Simulation summary

Calculations on hexagonal Cu2Mg (P6/mmm) (lattice fixed to that of LaCu2) with PBEsol yield a density of states N(E) averaged over approximately EF ± 0.2 eV of 0.367 states/eV per atom and an average Fermi velocity of 9.538 10⁵ m/s.
Calculations on SnPbO2 (Cmc21) (+1.5% biaxial strain in the (001) plane) with vdW-DF-C09 yield an atomic volume of 17.7 A^3/atom.